Calculated properties

formula; case; method; remark; reaction barrier [eV]; reverse activation barrier measured from the adsorbed final state [eV]
otherwise H-covered Si(001)-2×1 under +3.0% in-plane strain; reaction Cl* + H* → HCl(g) (recombinative desorption) with one atom from each of two neighbouring top atoms that aren't dimerised (SiH-Cl and SiH-H), surface supercell of 2.51 nm²; HSE06-D3(BJ)//r²SCAN+rVV10; "r2SCAN+rVV10 missed its lab check on barriers; a lower path may exist"; 2.23; 1.40